Simulation summary

1. Si-I, thallium substitutional (Tl_Si), charge 0, spin 1/2, about C3v symmetry, nucleus: Si with 4 Si at 2.35 to 2.36 Å, 3.71 Å from the atom with the most spin, mean of 3 alike: PBEsol on HSE06 geometries (remark: probably depends on the cell's size; the isotropic part lacks core polarization) isotropic ²⁹Si hyperfine coupling a -6.92 MHz, axial ²⁹Si hyperfine coupling b (A∥ = a + 2b) -3.47 MHz